Simulation summary

* VFe2Pt2 [C2/m], under uniaxial strain of -1% in the [010] direction: DFT (PBEsol) (remark: doubtful) first-shell Fe bond distance (max.) 2.697 Å, mean lateral strain ε_lat 0.406 %
* NiFe3O6 [Cmmm], under uniaxial strain of -4.5% in the [001] direction: r2SCAN meta-GGA first-shell Fe bond distance (max.) 1.920 Å, mean lateral strain ε_lat 1.248 %
* C5FeO5 [C2/c], under an applied pressure of 1.5 GPa: HSE06+D3 first-shell Fe bond distance (max.) 1.793 Å, volume change -10.72 %
* YMnFeSi2 [F222]: DFT (PBEsol) first-shell Fe bond distance (max.) 2.296 Å
* Fe3CoMn2 [C2/m], (001) in-plane biaxial strain of +1.6%: DFT (PBEsol) (remark: doubtful) first-shell Fe bond distance (max.) 2.499 Å, out-of-plane strain ε_⊥ for the (001) orientation -1.103 %
* Fe2Pd2Ni3 [C2/m], (001) in-plane biaxial strain of -0.8%: DFT (PBEsol) first-shell Fe bond distance (max.) 2.673 Å, out-of-plane strain ε_⊥ for the (001) orientation 0.859 %
* Fe7Pt [Cmmm], (010) in-plane biaxial strain of +1%: DFT (PBEsol) first-shell Fe bond distance (max.) 3.008 Å, out-of-plane strain ε_⊥ for the (010) orientation -0.739 %
* C10H10Fe [P21/c], under an applied pressure of 3 GPa: HSE06+D3 first-shell Fe bond distance (max.) 2.039 Å, volume change -15.60 %